Simulation summary

formula  space group  system  theory  result
AlIn₃NP₃  Cm  [001]–[010] shear strain: +3.6%  r²SCAN  average nearest-neighbor distance ⟨dNN⟩ 2.290 Å; d_min(Al–first shell) 2.058 Å; longest center-to-vertex distance in the Al coordination polyhedron 2.464 Å
GeMg₂O₄Zn  Pmm2  with the lattice vectors of Mg₂SnZnO₄  r²SCAN  average nearest-neighbor distance ⟨dNN⟩ 2.052 Å; mean Ge-site bond distance (CN = 4) 2.147 Å
CuAl2-type FeGe₂  -  +2.4% biaxial strain in (110), no Poisson relaxation  r²SCAN  average nearest-neighbor distance ⟨dNN⟩ 2.566 Å; d_min(Fe–first shell) 2.513 Å; longest center-to-vertex distance in the Fe coordination polyhedron 2.610 Å
HfO₁₀Ta₂W  P4mm  [110]–[001] shear strain: +3.6%  HSE  average nearest-neighbor distance ⟨dNN⟩ 1.841 Å; d_min(Ta–first shell) 1.801 Å; longest center-to-vertex distance in the Ta coordination polyhedron 1.902 Å